DFT results

r2SCAN meta-GGA predicts that Sc2Zr3N4 [R-3m] has a ΔH_f of -1.80 eV atom⁻¹. r2SCAN meta-GGA gives InScTlO2 [No. 166] a ΔH_f of -2.13 eV atom⁻¹. r2SCAN+U predicts that Ti21W2O48 [P222] has a ΔH_f of -3.16 eV atom⁻¹. r2SCAN+rVV10 gives InCsS2 [No. 5] a ΔH_f of -1.19 eV atom⁻¹. r2SCAN meta-GGA predicts that HoNiSi2 [Cmcm] has a ΔH_f of -0.87 eV atom⁻¹. r2SCAN meta-GGA predicts that Zn3BN3 [P4/mmm] has a ΔH_f of -0.13 eV atom⁻¹. r2SCAN+rVV10 predicts that CuLiCs3Cl5 [No. 62] has a ΔH_f of -1.95 eV atom⁻¹. HSE06 hybrid DFT gives In3BO6 [No. 62] a ΔH_f of -1.82 eV atom⁻¹. r2SCAN meta-GGA gives In2TeO5 [No. 62] a ΔH_f of -1.48 eV atom⁻¹. r2SCAN+rVV10 predicts that Ge9As [No. 160] has a ΔH_f of 0.01 eV atom⁻¹. r2SCAN meta-GGA gives Ti2SiB2 [No. 65] a ΔH_f of -0.82 eV atom⁻¹. r2SCAN meta-GGA gives ScLiTe2 [No. 156] a ΔH_f of -1.36 eV atom⁻¹. r2SCAN meta-GGA predicts that SnZr [No. 63] has a ΔH_f of -0.50 eV atom⁻¹. r2SCAN+rVV10 gives La2SrGeTe2 [No. 164] a ΔH_f of -1.66 eV atom⁻¹. r2SCAN meta-GGA predicts that TiScC [No. 166] has a ΔH_f of -0.60 eV atom⁻¹. r2SCAN meta-GGA predicts that Fe4Co5Ge2 [P-4m2] has a ΔH_f of -0.15 eV atom⁻¹. r2SCAN meta-GGA gives Al17Lu4Gd8Si3O45N3 [No. 1] a ΔH_f of -3.37 eV atom⁻¹. r2SCAN meta-GGA gives Ir3O7 [No. 14] a ΔH_f of -0.81 eV atom⁻¹. r2SCAN meta-GGA gives Ni2Co2Zr6NaAs7 [No. 187] a ΔH_f of -0.91 eV atom⁻¹. r2SCAN meta-GGA gives CaSrBa2Cl8 [No. 139] a ΔH_f of -2.83 eV atom⁻¹. r2SCAN meta-GGA gives CoFe3Si4 [No. 146] a ΔH_f of -0.34 eV atom⁻¹. r2SCAN+rVV10 gives MoNbTaBAs [No. 63] a ΔH_f of -0.58 eV atom⁻¹. r2SCAN meta-GGA predicts that NiAgF3 [No. 63] has a ΔH_f of -1.84 eV atom⁻¹. r2SCAN meta-GGA predicts that GaZr2Hf [No. 123] has a ΔH_f of -0.31 eV atom⁻¹.